Simulation summary

formula; space group; theory; remark; formation energy referenced to the Cm phases of Tl3Ga3Se5Te and Tl3Al3Se5Te [meV per atom]
Tl3AlGa2Se5Te; No. 8; revPBE+D3(BJ); doubtful: it includes the strain energy of another functional's geometry; -3.792